{"compound": "NaSn3Se4", "space_group": "I4/mmm", "system": "(105) surface", "method": "r2SCAN+rVV10", "work function φ [eV]": 4.50}
{"compound": "Sn7Cu2Sr3", "space_group": "Cmmm", "method": "r2SCAN, with independent particles", "imaginary refractive index k of the film at 193 nm": 1.81, "optical constant n of the film at a wavelength of 193 nm": 0.94}
{"compound": "GaFeCuO4", "space_group": "Imma", "method": "Boltzmann equation in r2SCAN+U", "remark": "without scattering by spins", "κ_L,max/κ_L,min at 300 K from the r²SCAN+U phonon BTE": 1.36, "κ_lat along the lowest-conductivity axis (T = 300 K, BTE, r²SCAN+U) [W/(m·K)]": 5.46, "average lattice thermal conductivity at 300 K (r2SCAN+U) [W/(m·K)]": 6.27}
{"compound": "Al3CaLiN4", "space_group": "I41/a", "method": "DFT (r2SCAN)", "magnetic moment per atom [μ_B/atom]": 0.00}
{"compound": "Zn2Ti3O", "space_group": "P4132", "system": "(211) face", "method": "r2SCAN+rVV10", "surface formation energy [J/m²]": 2.24}
{"compound": "Zn4Se3S", "space_group": "R3m", "method": "AMSET without the carriers' screening of phonons (r2SCAN's bands fitted to HSE06's, with spin-orbit coupling)", "hole mobility at 600 K (AMSET) [cm2/V·s]": 15, "(S²σ)_max for hole doping (AMSET, T = 600 K) [μW/(cm K²)]": 5.9, "AMSET-predicted Seebeck coefficient α at n_h = 10¹⁹ cm⁻³ and T = 600 K [μV K⁻¹]": 357, "dimensionless figure of merit at 600 K, optimized over hole concentration, for an assumed phonon thermal conductivity": 0.26, "μ_h (AMSET, 600 K, second-best axis) [cm2/V·s]": 21, "inverse hole lifetime due to polar phonons in the impurity-free crystal at 600 K [per ps]": 142.7}
{"compound": "TaAl2", "space_group": "Pnma", "method": "DFT (r2SCAN)", "bulk modulus B [GPa]": 150}
{"compound": "Ni6Sc12Si", "space_group": "Im-3", "method": "DFT (r2SCAN)", "magnetic moment per atom [μ_B/atom]": 0.04}
{"compound": "NiZn2SeO6", "space_group": "R3", "method": "r2SCAN+U", "enthalpy of formation [eV/atom]": -1.20}
{"compound": "orthorhombic GeS2", "space_group": "Fdd2", "method": "TASK", "calculated E_g^dir − E_g (TASK) [eV]": 0.08}
{"compound": "La2NiP2", "space_group": "P63/mmc", "system": "(10-13) surface, no spin", "method": "DFT (PBEsol)", "surface formation energy [J/m²]": 1.11}
{"compound": "Li2CdSnS4", "space_group": "I-4", "method": "DFT (r2SCAN)", "magnetic moment per atom [μ_B/atom]": 0.00}
{"compound": "Ti2Sc2O7", "space_group": "C2/m", "method": "hybrid DFT (HSE06)", "enthalpy of formation [eV/atom]": -3.46}
{"compound": "LiZn2F5", "space_group": "C2/c", "method": "DFT (r2SCAN)", "shear modulus [GPa]": 28, "modulus of elasticity [GPa]": 74}
{"compound": "GaBe2AgS4", "space_group": "I-42m", "method": "DFT (r2SCAN)", "density [g/cc]": 3.79, "energy above the convex hull of competing phases [meV per atom]": 75, "energy of cohesion [eV/atom]": 3.99}
{"compound": "A15 Ti3Sb", "system": "start: r²SCAN", "method": "G0W0 from r2SCAN", "hot-electron lifetime at 2 eV (G0W0) [fs]": 3.7, "hot-electron inelastic mean free path at 2 eV calculated with G0W0 [nm]": 1.2, "hot-hole lifetime at 2 eV (G0W0) [fs]": 1.7, "inelastic mean free path (IMFP) of 2 eV holes from G₀W₀ [nm]": 0.4, "hot-electron inelastic mean free path at 5 eV calculated with G0W0 [nm]": 0.4}
{"compound": "AgCu2NbSe4", "space_group": "P-42m", "method": "r2SCAN+rVV10", "shear modulus [GPa]": 19, "modulus of elasticity [GPa]": 48}
{"compound": "Gd2MoO6", "space_group": "C2/c", "method": "HSE06 with spin-orbit coupling where it matters, at 300 K", "remark": "without spin-orbit coupling", "m*_DOS,e (HSE06) [mₑ]": 11.44}
{"compound": "In3GaBi4", "space_group": "P-43m", "method": "G0W0 from r2SCAN", "hot-electron lifetime at 2 eV (G0W0) [fs]": 9.1, "hot-electron inelastic mean free path at 2 eV calculated with G0W0 [nm]": 5.6, "hot-electron inelastic mean free path at 5 eV calculated with G0W0 [nm]": 1.3, "hot-hole lifetime at 2 eV (G0W0) [fs]": 3.9, "inelastic mean free path (IMFP) of 2 eV holes from G₀W₀ [nm]": 2.2}
{"compound": "GaCdCuS3", "space_group": "Cm", "method": "r2SCAN's bands fitted to HSE06's (with spin-orbit coupling)", "HSE06+SOC band gap of the bands used [eV]": 1.46}
{"compound": "YMg2In3", "space_group": "P4/mmm", "method": "DFT (r2SCAN)", "bulk modulus B [GPa]": 55}
{"compound": "Sr2PdO3", "space_group": "C2/c", "system": "temperature: 300", "method": "DFT (r2SCAN)", "maximum directional lattice thermal conductivity at 300 K from the Boltzmann transport equation with r2SCAN [W/(m·K)]": 2.30, "direction-averaged phonon thermal conductivity of the isotopically pure crystal at 300 K from the Boltzmann transport equation with r2SCAN [W/(m·K)]": 2.09, "four-phonon scattering fraction for heat-carrying modes at 300 K from the Boltzmann transport equation with r2SCAN [%]": 26.3, "phonon mean free path at which the normalized cumulative κ_L reaches 0.5 (BTE with r2SCAN, T = 300 K) [nm]": 3.9, "κ_ph,a (300 K, r2SCAN BTE) [W/(m·K)]": 2.08, "lattice thermal cond. κ_latt ∥ b (T = 300 K, r2SCAN, Boltzmann eq.) [W/(m·K)]": 1.84}
{"compound": "Sc2SbTe", "space_group": "P63/mmc", "system": "(10-12) surface", "method": "r2SCAN+rVV10", "work function φ [eV]": 2.98}
{"compound": "CuRhNd", "space_group": "Imma", "method": "DFT (r2SCAN)", "density [g/cc]": 9.65, "energy above the convex hull of competing phases [meV per atom]": 20, "DOS at the Fermi level [per eV per atom]": 0.29}
{"compound": "ZnBa2TeO6", "space_group": "Fm-3m", "method": "DFT (r2SCAN)", "κ_ph,a (300 K, r2SCAN BTE) [W/(m·K)]": 4.44, "lattice thermal cond. κ_latt ∥ b (T = 300 K, r2SCAN, Boltzmann eq.) [W/(m·K)]": 4.44, "κ_L along c at 300 K (r2SCAN-BTE) [W/(m·K)]": 4.44, "phonon mean free path at which the normalized cumulative κ_L reaches 0.5 (BTE with r2SCAN, T = 300 K) [nm]": 15.7, "direction-averaged phonon thermal conductivity of the isotopically pure crystal at 300 K from the Boltzmann transport equation with r2SCAN [W/(m·K)]": 4.49, "four-phonon scattering fraction for heat-carrying modes at 300 K from the Boltzmann transport equation with r2SCAN [%]": 13.4}
{"compound": "In3Se4", "space_group": "R-3m", "method": "DFT (PBEsol)", "room-temperature resistivity [micro-ohm cm]": 55.4}
{"compound": "CrCuTeO6", "space_group": "Pnn2", "method": "r2SCAN+U", "maximum local moment m_max [μB]": 2.27, "saturation magnetization [T]": 0.13, "magnitude of the spin polarization at the Fermi level [%]": 100}
{"compound": "La2ZnO4", "space_group": "Pnma", "system": "(210) surface", "method": "DFT (r2SCAN)", "IP [eV]": 4.95}
{"compound": "n = 2 Ruddlesden–Popper Ti2Sr3O7", "method": "r2SCAN+U", "enthalpy of formation [eV/atom]": -3.41}
{"compound": "Al2Sr2O5", "space_group": "Pbca", "system": "gap: HSE06, wavelength: 589, thickness: 500", "method": "r2SCAN with independent particles and HSE06's gap", "polarization-dependent absorption edge shift [eV]": 0.16, "absorption coefficient at 589 nm [per μm]": 0.00, "photovoltaic efficiency limit for an absorber thickness of 500 nm [%]": 0.0, "high-frequency dielectric constant ε_∞ in the independent-particle approximation": 2.91, "reciprocal dispersive power": 56.1}
{"compound": "CrB-type ScSi", "method": "DFT (r2SCAN)", "V/N [Å^3/atom]": 18.1}
{"compound": "TcTlO3", "space_group": "Pm-3m", "method": "DFT (r2SCAN)", "magnetic moment per atom [μ_B/atom]": 0.00}